Calculated properties

Compound; Space group; System; Method; Surface energy [J/m2]
(110)-oriented β-NiAl surface; -; spin polarisation off; DFT (r2SCAN); 1.8
ferroelectric LiNbO3; R3c; (01-12) surface; DFT (r2SCAN); 0.9